DFT results

Q: What does r2SCAN give for NbCoAu [Cmcm, no. 63]?
A: The largest on-site spin moment (sphere-integrated) is 1.27 Bohr magnetons.

Q: What does r2SCAN give for Ir4CuAl5 [P4/mmm]?
A: The CIELAB lightness L* is 77, the CIELAB a* (+ red, − green) is 1, the CIE b* is 6 and the C* value in CIELAB color space is 6.

Task: estimate the r2SCAN result for AuZn₂ [Cmcm, no. 63].
Answer: imaginary dielectric function ε_2 (interband only) at 3 eV 14 and imaginary dielectric function ε_2 (interband only) at 5 eV 3.9

Task: estimate the r2SCAN+rVV10 result for Ba5Bi2OTe [P4/mmm].
Answer: CBM effective mass 0.28 m_0

Task: estimate the HSE06 result for Ag₇CuF₁₂ [R3̄, no. 148].
Answer: calculated bandgap E_g for a single spin orientation 3.29 eV

Q: What does r2SCAN+rVV10 give for C₁₂H₁₆Cl₄N₂O₆Pt [P1̄, no. 2]?
A: The minimum platinum–chlorine bond distance d_min is 2.31 Å.

Q: What does r2SCAN+rVV10 give for La₆BiP₂S₃ [C2/m, no. 12]?
A: The ρλ along the worst axis is 35.1 ×10⁻¹⁶ Ω m².

Q: What does r2SCAN+U+rVV10 give for AgPb₂MnCl₈ [P2/m, no. 10]?
A: The abs(m_spin) on Ag (SOC) is 0.14 Bohr magnetons and the abs(m_spin) on Mn (SOC) is 4.37 Bohr magnetons.

Task: estimate the r2SCAN result for Mg₃Zr₂ [R3̄m, no. 166].
Answer: ΔE_f 0.04 eV atom⁻¹

Q: What does r2SCAN+rVV10 give for TaICl3 [Immm]?
A: The electron effective mass m_e* along the c direction is 2.7 m_0, the conduction-band effective mass along b is 3.2 m_0 and the conduction-band effective mass along a is 3.3 m_0.

Task: estimate the r2SCAN result for La₅Ru₂Au₂ [Cmce, no. 64].
Answer: ⟨q_Bader⟩(La) 1.23 e, ⟨q_Bader⟩(Ru) -1.62 e and ⟨q_Bader⟩(Au) -1.44 e

Q: What does r2SCAN+rVV10 give for WOBr₄ [I4, no. 79]?
A: The m_e* (∥ ab) is 0.92 m_0 and the electron effective mass m_e* along the c direction is 5.7 m_0.